DFT results

According to r²SCAN on HSE06 geometries, a complex of W on the Hf site and La on the Hf site (WHf–LaHf) in HfO₄Zr (space group Pc, #7) (polar orthorhombic phase, Hf and Zr in alternate (001) planes, charge -1, spin 1, about C1 symmetry, nucleus: Hf with 7 O at 2.04 to 2.24 Å, 3.46 Å from the atom with the most spin) has an atomic spin population (Voronoi partitioning) of 0.004 electrons. According to r²SCAN on HSE06 geometries, a complex of Sc on the Hf site and C on the O site (ScHf–CO) in monoclinic HfO₂ (space group P2₁/c, #14) (charge 0, spin 1/2, on the O site with 3 Hf at a mean 2.08 Å, about C1 symmetry, nucleus: Hf with 6 O at 2.01 to 2.29 Å and 1 C at 2.49 Å, 2.49 Å from the atom with the most spin) has an atomic spin population (Voronoi partitioning) of 0.073 electrons.